Simulation summary

Ta2WC3 (0 0 1) surface (space group #139), 6.6 Å thick film by PBEsol => electronic density of states near the Fermi level (within about 0.2 eV) 0.447 states/eV per atom
YbAuSb (10-10) surface (space group #186), 16.1 Å thick film by PBEsol (remark: doubtful: the average over energy may be far from the value at the Fermi level itself, and can even change the other way) => electronic density of states near the Fermi level (within about 0.2 eV) 2.565 states/eV per atom
NbCr (space group Pm-3m) by r²SCAN => electronic density of states near the Fermi level (within about 0.2 eV) 0.842 states/eV per atom, mean Fermi velocity ⟨v_F⟩ 5.585 10⁵ m/s
MnAuCuAl (space group F-43m), (110) surface, 8.6 Å film by r²SCAN => electronic density of states near the Fermi level (within about 0.2 eV) 0.344 states/eV per atom, largest single-site spin moment (m_max) 4.201 Bohr magnetons
RhTeS2 (11-20) surface (space group #166), 3.5 Å thick film by HSE06 (remark: doubtful) => electronic density of states near the Fermi level (within about 0.2 eV) 0.342 states/eV per atom
ScNiAlN (1 0 0) surface (space group #129), 5.0 Å thick film by HSE06 => electronic density of states near the Fermi level (within about 0.2 eV) 0.474 states/eV per atom
IrRh8 (0 0 1) surface (space group #139), 5.7 Å thick film by r2SCAN+D3(BJ)+SOC => electronic density of states near the Fermi level (within about 0.2 eV) 1.417 states/eV per atom
Ti3Rh2Pt2 (space group C2/m) by PBEsol => electronic density of states near the Fermi level (within about 0.2 eV) 0.806 states/eV per atom, Voigt–Reuss–Hill shear modulus 73.30 GPa, Young's modulus E in the Hill approximation 197.6 GPa, Poisson's ratio (Hill) 0.348, v_L (polycrystal) 5.142 km s⁻¹, shear sound speed (polycrystalline) 2.482 km s⁻¹
ordered PdIn0.5Al0.5, slab model of the (110) surface, ≈9 Å thick, Al → Ga substitution at the outermost Al sites by r²SCAN (remark: doubtful) => electronic density of states near the Fermi level (within about 0.2 eV) 0.351 states/eV per atom
Fe4Co3 (1 0 0) surface (space group #139), 7.0 Å thick film by LDA => electronic density of states near the Fermi level (within about 0.2 eV) 1.018 states/eV per atom, spin polarization P close to the Fermi level -63.50 %, largest single-site spin moment (m_max) 3.036 Bohr magnetons
Ti2Nb3N5 (1 1 0) surface (space group #139), 8.6 Å thick film by PBEsol => electronic density of states near the Fermi level (within about 0.2 eV) 0.452 states/eV per atom
W2Mo (0 1 0) surface (space group #63), 13.3 Å thick film by r²SCAN => electronic density of states near the Fermi level (within about 0.2 eV) 0.612 states/eV per atom